Simulation summary

With PET-OMat-S+D3(BJ) (machine-learned potential), we obtain for a sheet of Sb2S2Te [R-3m] (2 layers) a cleaving energy of 0.3 J/m^2.
With DFT-r2SCAN, we obtain for ordered Ba₀.₅Ca₀.₅Te₂ [P4/nbm] a directionally averaged hole effective mass (harmonic mean) of 0.365 m_0.
Calculations on a (100) slab of GdTe₂ (gadolinium ditelluride) [P4/nmm] (thickness t = 11.0 Å) with DFT-r2SCAN (remark: doubtful: it includes the strain energy of another functional's geometry) yield a surface energy σ of 0.5 J/m^2.
With PBEsol+DMFT, we obtain for Ni3Bi2Te2 [C2/m] a largest screened d-shell local moment in the paramagnetic phase of 0.093 μ_B, a largest instantaneous d-electron local moment of 0.977 μ_B and a mass enhancement m*/m of 1.234.
Calculations on a thin film exposing the (010) face of Nb₃Mo₂Ru (~14 Å thick ({110} of the parent cubic lattice)) with DFT (LDA) yield a calculated VBM–CBM gap of 0.0 eV.
With r2SCAN+rVV10, we obtain for an Au-on-Mn substitution (Au(Mn)) in hexagonal MnCoGe [P6₃/mmc] (site fraction 1/12) an electronic density of states near the Fermi level (within about 0.4 eV) of 0.494 states/eV per atom, a spin polarization around the Fermi energy of -15.18 %, a net magnetic moment of the simulation cell (spin only) of 48.19 μ_B and a largest atomic spin magnetic moment of 3.671 μ_B.
With DFT-HSE06, we obtain for LaY₃Au₄Ge₄ [C2/m] a calculated VBM–CBM gap of 0.0 eV.
Calculations on a (100) slab of LiCdPSe₄ [I-4] (thickness t = 12.4 Å) with DFT-HSE06 yield a surface energy σ of 0.2 J/m^2.
With DFT-HSE06, we obtain for a nanosheet of Mg₂MnCl₆ a calculated largest gap near EF of 5.020 eV, a calculated ε(lowest unoccupied) − ε(highest occupied) of 5.020 eV and a largest atomic spin magnetic moment of 4.615 μ_B.
With DFT-r2SCAN, we obtain for a Se-on-Sb substitution (Se(Sb)) (next to 3 Ca, 1 Hf and 2 Zr) in Ca₂HfZrSb₄ [P2/m] (site fraction 1/16) an electronic density of states near the Fermi level (within about 0.4 eV) of 0.241 states/eV per atom.
With DFT-r2SCAN, we obtain for a nanosheet of ZrTe (zirconium monotelluride) a calculated ε(lowest unoccupied) − ε(highest occupied) of 0.000 eV.
Calculations on a neutral N vacancy (site 1 of 8) in Sc2In3Ga3N8 [Cm] (32-atom cell) with DFT-r2SCAN yield an average nearest-neighbor outward relaxation at the defect site of -0.077 angstrom and a maximum host-atom displacement of 0.163 angstrom.
Calculations on a (001) slab of MgCuP [P4/nmm] (thickness t = 6.1 Å) with sX-LDA yield an ionisation energy of 3.6 eV.
Calculations on a neutral O vacancy (2-fold site) in K2BaMnV2O8 [P-3m1] (28-atom cell) with DFT-HSE06 yield a calculated largest gap near EF of 1.883 eV, a calculated ε(lowest unoccupied) − ε(highest occupied) of 1.883 eV, a net magnetic moment of the simulation cell (spin only) of 10 μ_B and a largest atomic spin magnetic moment of 4.188 μ_B.
With optPBE-vdW, we obtain for a Cs-on-Ba substitution (Cs(Ba)) (site 2 of 4) in Ba₅CrN₅ [C2/m] (site fraction 1/20) a calculated ε(lowest unoccupied) − ε(highest occupied) of 0.000 eV.
With CAM-B3LYP, we obtain for a neutral I interstitial in Y6RuI10 [P-1] (34-atom cell) a net magnetic moment of the simulation cell (spin only) of 3 μ_B and a largest atomic spin magnetic moment of 0.331 μ_B.
With PBEsol+SOC, we obtain for a (110) slab of LuFeNO [P4/mmm] (thickness t = 4.6 Å) a surface energy σ of 0.8 J/m^2.
Calculations on a neutral Co-site vacancy (V(Co)) in TaMnCo₂ [Fm-3m] (simulation box of 32 atoms) with DFT-PBEsol yield an electronic density of states near the Fermi level (within about 0.4 eV) of 0.781 states/eV per atom, a spin polarization around the Fermi energy of 18.14 %, a net magnetic moment of the simulation cell (spin only) of 42.85 μ_B and a largest atomic spin magnetic moment of 3.283 μ_B.
Calculations on a Zn-on-Nb substitution (Zn(Nb)) (6-fold site) in Nb₃Si₂ [P4/mbm] (site fraction 1/18) with GAM yield an electronic density of states near the Fermi level (within about 0.4 eV) of 0.521 states/eV per atom.
Calculations on HgS [Pmmn] with DFT-HSE06 yield a calculated direct band gap of 0.754 eV. Experimentally, HgS (P3121) has a band gap of 2.1 eV (red form).
Calculations on the (101) surface of Hf4SnGe [P4/mcc] (8.4 Å film) with SevenNet-0 (machine-learned potential) yield a surface energy σ of 1.5 J/m^2.
With rVV10, we obtain for a neutral Tc vacancy in TcBr3 [Pmmn] (32-atom cell) an electronic density of states near the Fermi level (within about 0.4 eV) of 1.028 states/eV per atom.
With r2SCAN+D3(BJ), we obtain for TaI₃Br [C2/m] a cell volume per atom of 35 Å³ per atom.
With DFT-r2SCAN, we obtain for a thin film exposing the (11-20) face of NbRuCo (t ≈ 8 Å, outermost Co atoms replaced with Al) a vacuum work function of 4.3 eV.